DFT results

Calculations on monoclinic AgCdInS$_3$ (Cm) with r2SCAN and r2SCAN+rVV10 yield an ion-clamped dielectric constant of 6.39, an ε$_{ion}$ of 3.23, a n of 2.53, a linear birefringence of 0.022, a reflectance in the transparent region below the gap of 0.188 and an electronic polarizability volume of 22.6 Å³ per formula unit.

With r2SCAN and r2SCAN+rVV10, we obtain for tetragonal Sr$_2$Ca$_2$Sb$_2$O (I4/mmm) an ion-clamped dielectric constant of 7.40, an ε$_{ion}$ of 9.74, a n of 2.72, a linear birefringence of 0.124, a reflectance in the transparent region below the gap of 0.214 and an electronic polarizability volume of 31.2 Å³ per formula unit.

Calculations on InAlF4 (C2/c) with r2SCAN (remark: has imaginary modes) yield an ion-clamped dielectric constant of 3.30, a n of 1.82, a linear birefringence of 0.298, a reflectance in the transparent region below the gap of 0.084, an electronic polarizability volume of 8.33 Å³ per formula unit and a maximum polar-mode LO frequency ω$_{LO}$ of 757 cm^-1.

Calculations on cubic Ca$_6$GeO$_8$ (Fm$\bar{3}$m) with HSE06 yield an ion-clamped dielectric constant of 3.18, a n of 1.78, a linear birefringence of 0.000, a reflectance in the transparent region below the gap of 0.079 and an electronic polarizability volume of 20.9 Å³ per formula unit.

With r2SCAN and r2SCAN+rVV10, we obtain for monoclinic Dy(H$_2$PO$_2$)$_3$ (C2/m) (remark: has imaginary modes) an ion-clamped dielectric constant of 2.58, a n of 1.61, a linear birefringence of 0.051, a reflectance in the transparent region below the gap of 0.054, an electronic polarizability volume of 16.3 Å³ per formula unit and a maximum polar-mode LO frequency ω$_{LO}$ of 2476 cm^-1.

Calculations on rhombohedral Sn$_3$PS$_4$F$_3$ (R3) with HSE06 yield an ion-clamped dielectric constant of 4.18, a n of 2.05, a linear birefringence of 0.157, a reflectance in the transparent region below the gap of 0.118 and an electronic polarizability volume of 35.1 Å³ per formula unit.

Calculations on Cd2OS (I-42d) with r2SCAN yield an ion-clamped dielectric constant of 6.09, an ε$_{ion}$ of 4.82, a n of 2.47, a linear birefringence of 0.040, a reflectance in the transparent region below the gap of 0.179 and an electronic polarizability volume of 12.2 Å³ per formula unit.

With r2SCAN, we obtain for Ca4Al2Si2O11 (C2) an ion-clamped dielectric constant of 3.21, an ε$_{ion}$ of 12.4, a n of 1.79, a linear birefringence of 0.023, a reflectance in the transparent region below the gap of 0.081 and an electronic polarizability volume of 20.7 Å³ per formula unit.

Calculations on PbFCl-type NdOCl with r2SCAN yield an ion-clamped dielectric constant of 4.07, an ε$_{ion}$ of 9.56, a n of 2.02, a linear birefringence of 0.062, a reflectance in the transparent region below the gap of 0.114 and an electronic polarizability volume of 6.74 Å³ per formula unit.

Calculations on cubic ZrGeF$_6$ (Fm$\bar{3}$m) with r2SCAN (remark: has imaginary modes) yield an ion-clamped dielectric constant of 2.38, an ε$_{ion}$ of 34.6, a n of 1.54, a linear birefringence of 0.000, a reflectance in the transparent region below the gap of 0.046 and an electronic polarizability volume of 11.6 Å³ per formula unit.

With r2SCAN, we obtain for orthorhombic RbAuO$_2$ (Cmcm) an ion-clamped dielectric constant of 3.35, an ε$_{ion}$ of 2.50, a n of 1.83, a linear birefringence of 0.674, a reflectance in the transparent region below the gap of 0.086 and an electronic polarizability volume of 9.08 Å³ per formula unit.

Calculations on tetragonal Be$_5$Te$_3$Se$_2$ (I$\bar{4}$m2) with r2SCAN yield an ion-clamped dielectric constant of 6.42, an ε$_{ion}$ of 1.70, a n of 2.53, a linear birefringence of 0.006, a reflectance in the transparent region below the gap of 0.188 and an electronic polarizability volume of 31.3 Å³ per formula unit.

Calculations on ZnNiAl4O8 (R3m) with r2SCAN+U and HSE06 yield an ion-clamped dielectric constant of 3.23, an ε$_{ion}$ of 5.53, a n of 1.80, a linear birefringence of 0.007, a reflectance in the transparent region below the gap of 0.081 and an electronic polarizability volume of 13.5 Å³ per formula unit.

With r2SCAN and r2SCAN+rVV10, we obtain for triclinic C$_{10}$H$_{12}$O$_{14}$Y$_2$ (P$\bar{1}$) an ion-clamped dielectric constant of 2.67, an ε$_{ion}$ of 2.81, a n of 1.63, a linear birefringence of 0.085, a reflectance in the transparent region below the gap of 0.058 and an electronic polarizability volume of 30.9 Å³ per formula unit.

With r2SCAN and r2SCAN+rVV10, we obtain for monoclinic PSe (P2$_1$/c) an ion-clamped dielectric constant of 6.17, an ε$_{ion}$ of 0.69, a n of 2.48, a linear birefringence of 0.520, a reflectance in the transparent region below the gap of 0.181 and an electronic polarizability volume of 7.96 Å³ per formula unit.

With HSE06, we obtain for tetragonal Zn$_2$SnTe$_4$ (P$\bar{4}$2m) an ion-clamped dielectric constant of 9.57, a n of 3.09, a linear birefringence of 0.021, a reflectance in the transparent region below the gap of 0.262 and an electronic polarizability volume of 39.0 Å³ per formula unit.

With r2SCAN+U and HSE06, we obtain for trigonal Ca$_2$VO$_3$ (P$\bar{3}$m1) an ion-clamped dielectric constant of 4.03, an ε$_{ion}$ of 6.76, a n of 2.01, a linear birefringence of 0.030, a reflectance in the transparent region below the gap of 0.112 and an electronic polarizability volume of 8.85 Å³ per formula unit.

With HSE06, we obtain for orthorhombic K$_2$LiAlP$_2$ (Ibam) an ion-clamped dielectric constant of 5.23, a n of 2.29, a linear birefringence of 0.274, a reflectance in the transparent region below the gap of 0.153 and an electronic polarizability volume of 19.3 Å³ per formula unit.

With r2SCAN and r2SCAN+rVV10, we obtain for monoclinic ZrOSCl$_6$ (P2$_1$/c) (remark: has imaginary modes) an ion-clamped dielectric constant of 2.95, a n of 1.72, a linear birefringence of 0.095, a reflectance in the transparent region below the gap of 0.070, an electronic polarizability volume of 23.5 Å³ per formula unit and a maximum polar-mode LO frequency ω$_{LO}$ of 1157 cm^-1.

Calculations on monoclinic SrV(PO$_4$)$_2$ (C2/m) with r2SCAN+U and HSE06 yield an ion-clamped dielectric constant of 3.29, an ε$_{ion}$ of 15.2, a n of 1.81, a linear birefringence of 0.146, a reflectance in the transparent region below the gap of 0.084 and an electronic polarizability volume of 15.7 Å³ per formula unit.

With r2SCAN, we obtain for orthorhombic In$_2$SnTeO$_8$ (Cmmm) an ion-clamped dielectric constant of 4.18, an ε$_{ion}$ of 7.66, a n of 2.04, a linear birefringence of 0.138, a reflectance in the transparent region below the gap of 0.118 and an electronic polarizability volume of 18.3 Å³ per formula unit.

Calculations on tetragonal Y$_2$CuO$_4$ (I4/mmm) with HSE06 yield an ion-clamped dielectric constant of 4.51, a n of 2.12, a linear birefringence of 0.276, a reflectance in the transparent region below the gap of 0.129 and an electronic polarizability volume of 11.1 Å³ per formula unit.

Calculations on tetragonal Cs$_2$K$_2$TeO$_5$ (P4$_2$/mnm) with HSE06 yield an ion-clamped dielectric constant of 2.84, a n of 1.68, a linear birefringence of 0.044, a reflectance in the transparent region below the gap of 0.065 and an electronic polarizability volume of 18.4 Å³ per formula unit.

With HSE06, we obtain for orthorhombic MgZnF$_4$ (Pnc2) an ion-clamped dielectric constant of 2.12, a n of 1.46, a linear birefringence of 0.011, a reflectance in the transparent region below the gap of 0.035 and an electronic polarizability volume of 4.30 Å³ per formula unit. In the lab, MgZnF4 (phase not stated) shows a refractive index of 1.41 (at 589 nm, greatest principal value).

Calculations on hexagonal BaPtO3 (barium platinate) (P6_3mc) with r2SCAN yield an ion-clamped dielectric constant of 4.69, an ε$_{ion}$ of 8.25, a n of 2.17, a linear birefringence of 0.553, a reflectance in the transparent region below the gap of 0.136 and an electronic polarizability volume of 10.3 Å³ per formula unit.

Calculations on BaTi2O5 (Pnma) with r2SCAN yield an ion-clamped dielectric constant of 4.37, an ε$_{ion}$ of 14.4, a n of 2.09, a linear birefringence of 0.036, a reflectance in the transparent region below the gap of 0.125 and an electronic polarizability volume of 13.9 Å³ per formula unit.

Calculations on Sr2Co(SeO3)2Cl2 (P21/c) with r2SCAN+U and HSE06 yield an ion-clamped dielectric constant of 3.27, an ε$_{ion}$ of 7.44, a n of 1.81, a linear birefringence of 0.090, a reflectance in the transparent region below the gap of 0.083 and an electronic polarizability volume of 21.9 Å³ per formula unit.

With HSE06, we obtain for rhombohedral Ba$_9$Y$_2$Si$_6$O$_{24}$ (R$\bar{3}$) an ion-clamped dielectric constant of 3.14, a n of 1.77, a linear birefringence of 0.022, a reflectance in the transparent region below the gap of 0.078 and an electronic polarizability volume of 64.3 Å³ per formula unit.

Calculations on AgCN4H4 (P-1) with HSE06 yield an ion-clamped dielectric constant of 3.37, a n of 1.84, a linear birefringence of 0.436, a reflectance in the transparent region below the gap of 0.087 and an electronic polarizability volume of 9.84 Å³ per formula unit.

Calculations on rhombohedral GdCuO$_2$ (R$\bar{3}$m) with r2SCAN and HSE06 yield an ion-clamped dielectric constant of 4.16, an ε$_{ion}$ of 6.74, a n of 2.04, a linear birefringence of 0.141, a reflectance in the transparent region below the gap of 0.117 and an electronic polarizability volume of 7.84 Å³ per formula unit.

With r2SCAN and r2SCAN+rVV10, we obtain for orthorhombic BaHgSnS$_4$ (Ama2) an ion-clamped dielectric constant of 5.37, a n of 2.32, a linear birefringence of 0.324, a reflectance in the transparent region below the gap of 0.158, an electronic polarizability volume of 27.6 Å³ per formula unit and a maximum polar-mode LO frequency ω$_{LO}$ of 394 cm^-1.

With r2SCAN and r2SCAN+rVV10, we obtain for orthorhombic Ba$_2$ZnS$_3$ (Pnma) an ion-clamped dielectric constant of 5.03, an ε$_{ion}$ of 6.98, a n of 2.24, a linear birefringence of 0.065, a reflectance in the transparent region below the gap of 0.147 and an electronic polarizability volume of 21.7 Å³ per formula unit.